First-principles data

* orthorhombic ScNbN2O (Cmmm), +1% strain applied along the [010] axis: DFT (PBE) lattice parameter a 5.489 Å, b-axis lattice constant 10.74 Å, c-axis lattice parameter 5.613 Å, density 3.650 g/cm3, ⟨d_NN⟩ 1.962 Å, shortest Sc–neighbor distance in the first coordination shell 1.878 Å
* Hg2Zn2S3Se (P3m1): MACE-MPA-0 (machine-learned potential) mean atomic volume 24.4 A^3/atom
* Sc3InN4 (P4/mmm), -2% uniaxial strain along [100]: PET-MAD-S 1.6 (machine-learned potential) mean atomic volume 11.5 A^3/atom
* monoclinic Y2Sc3AlN6 (C2/m), at 5 GPa: MACE-MPA-0 (machine-learned potential) mean atomic volume 11.8 A^3/atom
* hexagonal ScMn6Ge6 (P6/mmm), +3% strain applied along the [1-100] axis: DFT (PBE) lattice parameter a 5.232 Å, c-axis lattice parameter 8.058 Å, density 7.175 g/cm3, ⟨d_NN⟩ 2.537 Å, shortest Ge–neighbor distance in the first coordination shell 2.500 Å, longest Ge bond length in the first coordination shell 2.730 Å; vs measured: unstrained ScMn6Ge6 (HfFe6Ge6 type, P6/mmm): a = 5.176, c = 8.099 Å
* Mg3ZnO4 (Cmmm): DFT (PBEsol) (remark: without LO-TO splitting) highest optical phonon frequency at Γ 555 1/cm
* rhombohedral ZnS (R3m), under +3% shear between [11-20] and [0001]: DFT (PBE) directional harmonic mean hole mass ⟨1/m_h*⟩⁻¹ 0.428 m0, E_strain 1.603 meV per atom, shear stress 0.846 GPa; vs measured: unstrained ZnS (wurtzite, P63mc): hole mass = 0.6 m_e
* CdI2, 2D form, both in-plane lattice constants changed by +4%: DFT (r2SCAN) VBM depth below vacuum 6.94 eV
* rhombohedral NaTlO2 (R-3m): r2SCAN+rVV10 computed band gap 1.00 eV
* orthorhombic Hg2Zn3S4Se (Imm2): DFT (PBEsol) lattice parameter a 3.938 Å, b-axis lattice constant 3.959 Å, c-axis lattice parameter 28.44 Å, density 6.025 g/cm3, ⟨d_NN⟩ 2.388 Å, shortest S–neighbor distance in the first coordination shell 2.337 Å
* rhombohedral ordered ZnS0.5Se0.5 (R-3m): vdW-DF min. optical phonon freq. at Γ (imag. as negative) -96.08 1/cm
* tetragonal Ba2HfMnO6 (P4/mmm): DFT (PBE) (remark: not the ground state) mean atomic volume 13.7 A^3/atom